First-principles data

compound	symmetry	system	theory	remark	result
RuTi2W	P4/mmm	(110) face, thickness t = 4.3 Å	DFT (r2SCAN)	-	density of states within about 0.2 eV of the Fermi energy 1.164 states/eV per atom
AgCu9	P4/mmm	(101) face, thickness t = 10.2 Å	DFT (r2SCAN)	-	density of states within about 0.2 eV of the Fermi energy 0.311 states/eV per atom
IrPt	I41/amd	(001) surface, 3.9 Å film	r²SCAN+SOC	doubtful	density of states within about 0.2 eV of the Fermi energy 1.398 states/eV per atom
Ag2AlCu3	P2/m	-	hybrid DFT (HSE06)	-	density of states within about 0.2 eV of the Fermi energy 0.205 states/eV per atom
CuInMg4	C2/c	(100) face, thickness t = 7.6 Å	r²SCAN+SOC	-	density of states within about 0.2 eV of the Fermi energy 0.507 states/eV per atom
SrPt2ZnGe	-	(100) film, about 9 Å thick (on the ordered crystal's own axes), with Ni for the outermost Pt	hybrid DFT (HSE06)	doubtful	density of states within about 0.2 eV of the Fermi energy 0.341 states/eV per atom
PtRh4Ti5	P4/mmm	(101) face, thickness t = 8.6 Å	r²SCAN+SOC	-	density of states within about 0.2 eV of the Fermi energy 0.933 states/eV per atom
Bi4Ti	P4/mcc	-	DFT-PBEsol	doubtful	density of states within about 0.2 eV of the Fermi energy 0.727 states/eV per atom
AgZn4	Immm	(110) face, thickness t = 9.2 Å	WC	-	density of states within about 0.2 eV of the Fermi energy 0.291 states/eV per atom
NbSiV	Pnma	(001) face, thickness t = 3.9 Å	HSEsol	-	density of states within about 0.2 eV of the Fermi energy 0.548 states/eV per atom
Sb2Sc2YZr	I4mm	(100) face, thickness t = 8.3 Å	hybrid DFT (HSE06)	-	density of states within about 0.2 eV of the Fermi energy 0.721 states/eV per atom
B2Ga3P3Sb2	R3m	-	vdW-DF2	-	density of states within about 0.2 eV of the Fermi energy 0.102 states/eV per atom
Ag2Au6Zn3	C2/m	(100) face, thickness t = 9.2 Å	optB88-vdW	doubtful	density of states within about 0.2 eV of the Fermi energy 0.353 states/eV per atom
Y2CuGe6	Amm2	(010) surface, 8.0 Å film	DFT (r2SCAN)	-	density of states within about 0.2 eV of the Fermi energy 0.335 states/eV per atom
Ga2In2La3	C2/m	(010) face, thickness t = 10.4 Å	BEEF-vdW	-	density of states within about 0.2 eV of the Fermi energy 1.029 states/eV per atom
AgInZr2	P4/mmm	(110) face, thickness t = 8.8 Å	DFT-PBEsol	doubtful	density of states within about 0.2 eV of the Fermi energy 1.127 states/eV per atom
MoW6	Fmmm	(100) face, thickness t = 7.9 Å	r²SCAN+SOC	-	density of states within about 0.2 eV of the Fermi energy 0.778 states/eV per atom
Co2NiPt6	Fmmm	(010) face, thickness t = 22.5 Å	BEEF-vdW	-	density of states within about 0.2 eV of the Fermi energy 0.992 states/eV per atom; spin polarisation near the Fermi level -55.46 %; largest atomic spin magnetic moment 2.051 Bohr magnetons
Zr4GaPN2	P-6m2	(11-20) surface, 8.3 Å film	BEEF-vdW	-	density of states within about 0.2 eV of the Fermi energy 0.495 states/eV per atom
Ga2YZn4	Cmmm	-	DFT (LDA)	-	density of states within about 0.2 eV of the Fermi energy 0.290 states/eV per atom
Ag5Cu4	P31m	-	DFT-PBEsol	-	density of states within about 0.2 eV of the Fermi energy 0.246 states/eV per atom
CrRh2	I4/mmm	(001) face, thickness t = 11.0 Å	MS-PBEl	-	density of states within about 0.2 eV of the Fermi energy 1.082 states/eV per atom
MgRu2Sc3	P4/mmm	-	optPBE-vdW	doubtful	density of states within about 0.2 eV of the Fermi energy 0.640 states/eV per atom
FeIr2	P-3m1	(11-20) face, thickness t = 6.7 Å	DFT (r2SCAN)	-	density of states within about 0.2 eV of the Fermi energy 1.015 states/eV per atom; spin polarisation near the Fermi level -7.89 %; largest atomic spin magnetic moment 3.378 Bohr magnetons
Pd2Ta	-	thin (001)-oriented layer, ~12 Å thick, outermost Pd replaced by Ni	TM	-	density of states within about 0.2 eV of the Fermi energy 0.785 states/eV per atom
IrPdGe2	Pmn21	(100) surface, 10.9 Å film	r²SCAN+SOC	-	density of states within about 0.2 eV of the Fermi energy 0.332 states/eV per atom
PtRu5	P-6m2	(11-20) face, thickness t = 8.1 Å	r²SCAN+SOC	-	density of states within about 0.2 eV of the Fermi energy 1.321 states/eV per atom
Sc4Ag2InAl	R-3m	-	EV93	-	density of states within about 0.2 eV of the Fermi energy 0.825 states/eV per atom
Ta	Im-3m	(001) surface, 11.5 Å film	SCAN+rVV10	-	density of states within about 0.2 eV of the Fermi energy 1.036 states/eV per atom
B6Nb2Y	-	thin (10-10)-oriented layer, ~14 Å thick ({11-20} of the parent hexagonal lattice), outermost Nb replaced by Cr	HISS	-	density of states within about 0.2 eV of the Fermi energy 0.172 states/eV per atom; spin polarisation near the Fermi level -16.16 %; largest atomic spin magnetic moment 3.230 Bohr magnetons
FeNiPt2	-	thin (100)-oriented layer, thickness ≈ 9 Å	rev-vdW-DF2	-	density of states within about 0.2 eV of the Fermi energy 1.151 states/eV per atom; spin polarisation near the Fermi level -44.86 %; largest atomic spin magnetic moment 3.106 Bohr magnetons
In5N4P	R3m	-	DFT (r2SCAN)	-	density of states within about 0.2 eV of the Fermi energy 0.060 states/eV per atom